Simulation summary

Calculations on L21 Ni₂ZnGe (under 6 GPa) with RPBE yield a lowest Γ-point phonon frequency excluding acoustic modes (imaginary reported as negative) of 134.2 cm^-1.
With PBEsol, we obtain for cubic Ge₃As₄ (I4̄3d, #220) (under biaxial strain of +1.6% in the (001) plane, other dimensions fixed) a lowest Γ-point phonon frequency excluding acoustic modes (imaginary reported as negative) of 41.18 cm^-1.
With GFN1-xTB (tight binding), we obtain for trigonal SnSi₅ (P3m1, #156) (-1.2% (0001) biaxial strain) a lowest Γ-point phonon frequency excluding acoustic modes (imaginary reported as negative) of 49.76 cm^-1.
Calculations on Cd3H4O5 (P-3m1) with PBEsol+D3 yield a lowest Γ-point phonon frequency excluding acoustic modes (imaginary reported as negative) of 30.05 cm^-1.
With PET-OMat-S (machine-learned potential), we obtain for monoclinic HfNb₂MoN₄ (P2/m, #10) a lowest Γ-point phonon frequency excluding acoustic modes (imaginary reported as negative) of -80.99 cm^-1.
Calculations on KNaAl2Te4 (I422) with PET-OMAD-S (machine-learned potential) yield a lowest Γ-point phonon frequency excluding acoustic modes (imaginary reported as negative) of 50.89 cm^-1.
Calculations on Mg2Pb2SeTe3 (Fmm2) with PET-OMAD-S (machine-learned potential) yield a lowest Γ-point phonon frequency excluding acoustic modes (imaginary reported as negative) of 35.32 cm^-1.
With PBE, we obtain for tetragonal TiZrO₄ (I4̄m2, #119) a lowest Γ-point phonon frequency excluding acoustic modes (imaginary reported as negative) of -168.7 cm^-1 and an average high-frequency dielectric constant of 5.591.
With PET-MAD-S 1.6 (machine-learned potential), we obtain for monoclinic ZrTaSiGe (Pm, #6) a lowest Γ-point phonon frequency excluding acoustic modes (imaginary reported as negative) of 93.67 cm^-1.
With rev-vdW-DF2, we obtain for hexagonal HfS₂ (P6₃/mmc, #194) a lowest Γ-point phonon frequency excluding acoustic modes (imaginary reported as negative) of 19.53 cm^-1.
Calculations on monoclinic TiSiO₄ (P2, #3) with MACE-MPA-0 (machine-learned potential) yield a lowest Γ-point phonon frequency excluding acoustic modes (imaginary reported as negative) of 40.62 cm^-1.
With PBE, we obtain for lonsdaleite (C) (P6₃/mmc, #194) (-2% (0001) biaxial strain) a lowest Γ-point phonon frequency excluding acoustic modes (imaginary reported as negative) of 533.6 cm^-1.
Calculations on monoclinic Cd₅Hg₃Te₈ (Cm, #8) with Stillinger-Weber (force field) yield a lowest Γ-point phonon frequency excluding acoustic modes (imaginary reported as negative) of 30.94 cm^-1.
Calculations on orthorhombic HfSnO₄ (Cmmm, #65) (uniaxial strain ∥ [100]: +1%) with PBE yield a lowest Γ-point phonon frequency excluding acoustic modes (imaginary reported as negative) of 115.9 cm^-1 and an average high-frequency dielectric constant of 4.538.
Calculations on Co3Ni3Sn4S4 (Cm) with PET-OMat-S (machine-learned potential) yield a lowest Γ-point phonon frequency excluding acoustic modes (imaginary reported as negative) of 62.57 cm^-1.
Calculations on tetragonal Zr₂CN (P4/mmm, #123) with PET-OMAD-S (machine-learned potential) yield a lowest Γ-point phonon frequency excluding acoustic modes (imaginary reported as negative) of 208.8 cm^-1.
With r²SCAN, we obtain for an atomically thin sheet of Ga₂TeSe (uniaxially strained in-plane by +2%, normal to a shortest lattice vector) a lowest Γ-point phonon frequency excluding acoustic modes (imaginary reported as negative) of 45.35 cm^-1.
With PET-MAD-S 1.6+D3(BJ) (machine-learned potential), we obtain for hexagonal B₂NP (P6̄m2, #187) a lowest Γ-point phonon frequency excluding acoustic modes (imaginary reported as negative) of -145.1 cm^-1.
With rigid-ion Morse (force field), we obtain for orthorhombic ZnTiO₃ (Pna2₁, #33) (+1.5% (001) biaxial strain) (remark: doubtful) a lowest Γ-point phonon frequency excluding acoustic modes (imaginary reported as negative) of 56.83 cm^-1.
With rigid-ion Morse (force field), we obtain for SiGeO4 (F-43m) a lowest Γ-point phonon frequency excluding acoustic modes (imaginary reported as negative) of 75.07 cm^-1.
Calculations on pyrite FeS₂ (Pa3̄, #205) with PBEsol yield a lowest Γ-point phonon frequency excluding acoustic modes (imaginary reported as negative) of 222.2 cm^-1.
Calculations on orthorhombic Ti₃MoCo₂ (Fmm2, #42) with EAM (force field) (remark: doubtful: it relaxed to a cell whose proportions differ from the given one's by over 8%) yield a lowest Γ-point phonon frequency excluding acoustic modes (imaginary reported as negative) of 121.2 cm^-1.
With PET-OMAD-S (machine-learned potential), we obtain for NiSi2 (Fm-3m) a lowest Γ-point phonon frequency excluding acoustic modes (imaginary reported as negative) of 312.1 cm^-1.
Calculations on monoclinic PdPtCl₄ (Pc, #7) with PBEsol yield a lowest Γ-point phonon frequency excluding acoustic modes (imaginary reported as negative) of 37.78 cm^-1.